formula, symmetry, case, functional, remark, calculated bandgap [eV]
ordered Mg₀.₄Cd₀.₆S₀.₈Se₀.₂, #160, -, MS-PBEl, -, 1.61
ScV₂B₆, #191, "(101̄0) slab, 18.1 Å thick layer", HSE06 hybrid DFT, -, 0.00
TiSn₂S₂SeTe₃, #1, -, HSE06+D3(BJ), -, 0.00
Sc6FeZn5, Immm, "(001) surface, 6.9 Å film", GGA-PBEsol, -, 0.00
CoS₂Cl₂, #12, "(0 0 1) slab, 20.9 Å thick layer", HISS, "doubtful: a missing or small moment may come from starting with too little spin, or none", 0.00
CsHgInCl₆, #149, "(112̄0) slab, 10.1 Å thick layer", HSE06 hybrid DFT, -, 4.31
MoRu₄Al₃, #139, -, HISS, -, 0.00
CaPS3, R-3, "sheet, 2 layers", HISS, -, 4.45
FePdTe₄, #10, -, HSEsol, -, 0.00
MgScPt, #189, "(101̄0) slab, 6.1 Å thick layer", GGA-PBEsol, -, 0.00
Y₈Cu₃Au₃Zn₂, #139, -, HISS, -, 0.00
Co₂Pd₂Ni₅, #12, "(1 0 0) slab, 10.2 Å thick layer", r2SCAN meta-GGA, -, 0.00
ordered PtS₀.₅SeTe₀.₅, #4, "isolated sheet, 2 layers thick", r2SCAN+rVV10, -, 1.29
YNbSi, #129, "(1 0 0) slab, 11.9 Å thick layer", HSE06 hybrid DFT, -, 0.00
ScTi3In3, P63/m, "(10-11) surface, 7.8 Å film", HISS, -, 0.00
Au₃Cu₂, #139, "(1 1 0) slab, 8.0 Å thick layer", r2SCAN+D3(BJ)+SOC, -, 0.00
Hf₂Zr₃Rh₃, #71, "(1 0 0) slab, 8.5 Å thick layer", HSEsol, -, 0.00
Sc₄SnBiN₂, #187, "(112̄0) slab, 8.3 Å thick layer", GGA-PBEsol, -, 0.00
AuBi, #194, "(101̄0) slab, 7.9 Å thick layer", HSEsol, -, 0.00
PtPd₃Ag₂, -, "slab cut parallel to the (001) plane, thickness ≈ 8 Å, indices referred to the ordered cell", HSE06 hybrid DFT, -, 0.00
Ca₅Mg₄Y, #123, "(1 0 1) slab, 7.6 Å thick layer", HSE12s, -, 0.00
Ge3AsP2, C2/m, "sheet, 2 layers", sX-LDA, -, 1.39
LaRuZn, P-62m, "(10-10) surface, 12.0 Å film", MS-B86bl, -, 0.00
Pd₅HgSe, #123, -, GGA-PBEsol, -, 0.00
BaCuAs, #187, -, r2SCAN meta-GGA, -, 0.20
BaSc₂S₃, #164, -, GGA-PBEsol, -, 0.00
ordered Zr₀.₅Ti₀.₅CoGe, #8, -, optB88-vdW, -, 0.00
CaBi₂O₄, #43, "(0 1 0) slab, 8.9 Å thick layer", GGA-PBEsol, -, 2.28
AgBi₂SbTe₄, #139, -, HISS, -, 0.00
Zr₂Al₃, #83, -, r2SCAN+D3(BJ), -, 0.00
La3Rh2CuIn3, P-62m, "(10-10) surface, 19.5 Å film", HSEsol, -, 0.00
NbAu₄, #87, "(1 0 1) slab, 10.5 Å thick layer", WC, -, 0.00